{"formula": "monoclinic CdZn2S3", "sg": "Cm, no. 8", "case": "In-on-Cd substitution (site 2 of 2), 1 out of 6", "xc": "r2SCAN meta-GGA", "cell length a [Å]": 14.64, "b lattice parameter [Å]": 3.904, "c lattice constant [Å]": 9.458, "average distance from the dopant site to its 4 nearest neighbors [Å]": 2.590, "lattice volume change on a per-atom basis [%]": 0.844}
{"formula": "trigonal Ba3CoTa2O9", "sg": "P-3m1, no. 164", "case": "Zr-on-Ta substitution, 1 out of 4", "xc": "r2SCAN meta-GGA", "cell length a [Å]": 5.780, "c lattice constant [Å]": 7.115, "average distance from the dopant site to its 6 nearest neighbors [Å]": 2.098, "lattice volume change on a per-atom basis [%]": 0.327}
{"formula": "monoclinic MoReS3Te", "sg": "Pm, no. 6", "case": "P-on-S substitution (site 1 of 3), 16.7% P doping", "xc": "r²SCAN+D3(BJ)", "cell length a [Å]": 5.529, "b lattice parameter [Å]": 3.322, "c lattice constant [Å]": 6.675, "average distance from the dopant site to its 3 nearest neighbors [Å]": 2.427, "lattice volume change on a per-atom basis [%]": 0.348}
{"formula": "tetragonal CdZnS2", "sg": "I-4m2, no. 119", "xc": "HSE06 hybrid DFT", "cell length a [Å]": 8.005, "c lattice constant [Å]": 11.32}
{"formula": "WC-type RuB", "case": "Co-on-Ru substitution, 1 out of 18", "xc": "r2SCAN meta-GGA", "cell length a [Å]": 2.854, "c lattice constant [Å]": 2.828, "average distance from the dopant site to its 6 nearest neighbors [Å]": 2.140, "lattice volume change on a per-atom basis [%]": -0.813}
{"formula": "cubic Ti2MoNi", "sg": "Fm-3m, no. 225", "xc": "r2SCAN meta-GGA", "cell length a [Å]": 6.132, "D_calc [g/cm^3]": 7.211, "mean nearest-neighbor separation [Å]": 2.655, "mean nearest-neighbour (NN) distance of nickel for a coordination number of 8 [Å]": 2.655}
{"formula": "rhombohedral BaVF6", "sg": "R-3m, no. 166", "xc": "HSE06 hybrid DFT", "cell length a [Å]": 7.442, "c lattice constant [Å]": 7.177, "D_calc [g/cm^3]": 4.374, "mean nearest-neighbor separation [Å]": 1.959, "shortest interatomic distance d_min [Å]": 1.837}
{"formula": "trigonal Zr3RuRh2", "sg": "P-3m1, no. 164", "xc": "r2SCAN meta-GGA", "cell length a [Å]": 4.633, "c lattice constant [Å]": 5.663}